Computed values

## RbCrI₃ (P1̄), neutral Vac(Rb), periodic cell with 30 atoms
PBEsol results
net spin moment of the cell: 23 μB
largest spin moment on one atom: 3.620 μB

## BaTlAs (P3m1), Cd(Tl), 1 of 9 replaced
r²SCAN+D3(BJ) results
net spin moment of the cell: 1 μB
largest spin moment on one atom: 0.149 μB

## Ag₂Al₂Se₃Te (C2), Co(Al), doped with 25% cobalt
PBEsol results
net spin moment of the cell: 2.031 μB
largest spin moment on one atom: 1.631 μB

## Cs2VF6 (Fm-3m), Cr substituting for V, 1 in 4
PBEsol results
net spin moment of the cell: 5 μB
largest spin moment on one atom: 2.153 μB

## Cd₃Zn₅S₅Se₃ (Pm), P(Se) (next to 3 Cd and 1 Zn), 1 of 6 replaced
PBEsol results
remark: doubtful
net spin moment of the cell: 0.102 μB
largest spin moment on one atom: 0.026 μB

## titanite-type CaGe₂O₅ (C2/c), vanadium dopant on a calcium site, 1 of 4 replaced
r2SCAN results
net spin moment of the cell: 3 μB
largest spin moment on one atom: 2.373 μB

## Ca2NiWO6 (P21/c), N substituting for O (site 3 of 3), 1 in 24
AK13 results
net spin moment of the cell: 7 μB
largest spin moment on one atom: 1.661 μB

## A15 Mo3Sn (Pm-3n), Mn substituting for Mo, 1 in 24
r2SCAN results
remark: doubtful
net spin moment of the cell: 2.814 μB